Crystal; Space group; Method; Result
Co2Pd6Ni; Fmmm; r2SCAN; magnetization M 0.8 μB/atom
Co-Ni compound CoNi5; No. 123; HSE12; "density of states within about 0.2 eV of the Fermi energy 0.333 states/eV per atom; spin polarisation near the Fermi level -43.35 %; maximum local spin moment 2.140 μB"